DFT results

orthorhombic Sc$_{6}$Zn$_{5}$Sn in Cmmm | DFT-r2SCAN | spectral width of the hyperbolic regime: 0.00 eV | absorptive part ε$_{2}$ of the interband dielectric function averaged from 800 to 2500 nm: 16
orthorhombic Ca$_{4}$Al$_{3}$Sn in Pmm2 | DFT-r2SCAN | spectral width of the hyperbolic regime: 0.12 eV | absorptive part ε$_{2}$ of the interband dielectric function averaged from 800 to 2500 nm: 19
orthorhombic WRh$_{5}$ in Cmmm | DFT-r2SCAN | spectral width of the hyperbolic regime: 0.00 eV | absorptive part ε$_{2}$ of the interband dielectric function averaged from 800 to 2500 nm: 88
Ge2PrRh2 in I4/mmm | DFT-r2SCAN | spectral width of the hyperbolic regime: 0.00 eV | absorptive part ε$_{2}$ of the interband dielectric function averaged from 800 to 2500 nm: 29
tetragonal Sr$_{2}$Au$_{4}$InGa$_{3}$ in P-4m2 | DFT-r2SCAN | spectral width of the hyperbolic regime: 0.00 eV | absorptive part ε$_{2}$ of the interband dielectric function averaged from 800 to 2500 nm: 36
tetragonal Ca$_{2}$Pt$_{4}$Ge$_{3}$Bi in P-4m2 | DFT-r2SCAN | spectral width of the hyperbolic regime: 0.00 eV | absorptive part ε$_{2}$ of the interband dielectric function averaged from 800 to 2500 nm: 32
tetragonal Ca$_{2}$MgAl in P4/mmm | DFT-r2SCAN | spectral width of the hyperbolic regime: 0.00 eV | absorptive part ε$_{2}$ of the interband dielectric function averaged from 800 to 2500 nm: 33
Ni5Ge in Cmmm | DFT-r2SCAN | spectral width of the hyperbolic regime: 0.00 eV | absorptive part ε$_{2}$ of the interband dielectric function averaged from 800 to 2500 nm: 56